Computed values

Q: What does r2SCAN give for Ga2InP3 [P3m1] (-2.25% biaxial strain in the (0001) plane, other dimensions held)?
A: The electron effective mass is 0.35 m_0.

Q: What does PET-OMat-S (machine-learned potential) give for BeSc₂P₂Se [P6̄m2]?
A: The formation energy per atom is -0.9 eV/atom.

Task: estimate the PBEsol result for rutile titanium(IV) oxide (remark: doubtful).
Answer: lowest zone-center optical phonon frequency (negative if imaginary) 83.08 cm-1

Q: What does LDA give for WNbS2Te2 [P-6m2]?
A: The average DOS within approximately ±0.2 eV of the Fermi level is 0.661 states/eV per atom.

Task: estimate the MACE-MPA-0 (machine-learned potential) result for NbW₂Si₆ [C222] (remark: without LO-TO splitting).
Answer: highest optical phonon frequency at Γ 425 cm-1

Task: estimate the PBEsol result for Fe3CoMn3 [Cm] (+0.5% biaxial strain in the (100) plane) (remark: doubtful).
Answer: lattice parameter a 7.629 Å, b 3.453 Å, unit-cell parameter c 5.421 Å, crystallographic density Dx 9.199 g cm⁻³, average nearest-neighbor distance 2.403 Å and min. Mn–1NN distance 2.400 Å

Q: What does GW (G₀W₀@PBE) give for In₃P₂As [P3m1]?
A: The calculated E_gap is 0.7 eV.

Q: What does PET-MAD-S 1.6 (machine-learned potential) give for CsRbSnF₆ [P3m1]?
A: The volume is 18 Å3/atom.

Q: What does PBEsol give for GeSi₇C₈ [R3m]?
A: The crystallographic density Dx is 3.598 g cm⁻³, the average nearest-neighbor distance is 1.891 Å, the lattice parameter a is 3.099 Å, the unit-cell parameter c is 60.81 Å and the mean distance between the germanium site and the 4 closest atoms is 1.940 Å.

Q: What does r2SCAN+rVV10 give for Cd₃S₂Te [I4/mmm]?
A: The volume is 23 Å3/atom.

Task: estimate the PET-OMAD-S (machine-learned potential) result for In₂B₂N₃P [Amm2] (remark: doubtful: it relaxed to a cell whose proportions differ from the given one's by over 8%).
Answer: volume 13 Å3/atom

Task: estimate the PBE result for NbNiGe2Si2 [F222] (on the lattice of HfNiGe2Si2).
Answer: average DOS within approximately ±0.2 eV of the Fermi level 0.633 states/eV per atom

Q: What does WC give for Si2CGe [P3m1] (-2.4% uniaxial strain along [0001])?
A: The average DOS within approximately ±0.2 eV of the Fermi level is 0.204 states/eV per atom and the Fermi-surface average of vF is 4.597 10⁵ m/s.

Q: What does PBE give for HfVGe2 [R-3m]?
A: The average DOS within approximately ±0.2 eV of the Fermi level is 0.684 states/eV per atom, the Fermi-surface average of vF is 2.564 10⁵ m/s, the near-EF spin polarization is 35.01 %, the maximum atom-resolved spin moment is 0.766 μB, the unscreened plasma energy averaged over polarisation directions is 3.063 eV and the intraband plasma frequency ωp (E ∥ ab) is 3.040 eV.

Q: What does PBEsol give for CsNbO3 [Amm2]?
A: The formation energy per atom is -2.5 eV/atom.

Task: estimate the r2SCAN0 result for InSe [Pnnm].
Answer: calculated Eg^dir 2.652 eV
Measurements on InSe (layered) find a smallest direct gap of 1.42 eV (optical).

Q: What does LDA give for Mn₂SeTe [P4̄m2] (remark: not the ground state; doubtful)?
A: The average DOS within approximately ±0.2 eV of the Fermi level is 0.559 states/eV per atom and the near-EF spin polarization is -37.08 %.

Q: What does PBE give for Ca₃NAs [Pm3̄m]?
A: The crystallographic density Dx is 3.200 g cm⁻³, the average nearest-neighbor distance is 2.583 Å, the lattice parameter a is 4.770 Å and the mean distance between the arsenic site and the 12 closest atoms is 3.373 Å.

Q: What does PBE+D3 give for Ga5AlAs6 [Cm]?
A: The orientationally averaged effective hole mass (harmonic average) is 0.087 m_0.

Q: What does PBE+U give for LiFeSnO₄ [C2] (in the unit cell of LiFeTiO₄)?
A: The net spin moment is 0.0 μ_B/atom.

Task: estimate the PBE0 result for AlB3N4 [P-6m2].
Answer: calculated E_gap 4.5 eV

Task: estimate the PBEsol result for Ti₈C₅ [R3̄m] (+1% (112̄0) biaxial strain).
Answer: average DOS within approximately ±0.4 eV of the Fermi level 0.512 states/eV per atom, elastic strain energy 2.990 meV per atom and avg. in-plane stress (+ = tension) 3.807 GPa

Q: What does PBE give for Ti2C [R-3m] (remark: without LO-TO splitting)?
A: The highest optical phonon frequency at Γ is 632 cm-1.

Task: estimate the PBE result for YNi4C [P6/mmm].
Answer: net spin moment 0.0 μ_B/atom